bare amorphous Al2O3, surface Al atom (bonded to 3 O, and to Cl of the adsorbate; 0.2 Å below the adsorbate-free surface's top heavy atom) beside intact adsorbed BCl3, coverage 0.90 per nm²; PBEsol ΔSCF on r2SCAN+rVV10 geometries (remark: its lab check passed, but had no case like this; one small patch, and a learned potential made the glass; at best metastable, as a reacted form is lower; a bond of the surface opens); binding energy offset of the aluminum 2p3/2 photoemission peak from the substrate's own peak: -0.47 eV